Computed values

β-Ge3N4 (P63/m), started as P63
functional: SevenNet-l3i5+D3(BJ) (machine-learned potential)
structural energy difference relative to the P63/m form: 0.00 meV per atom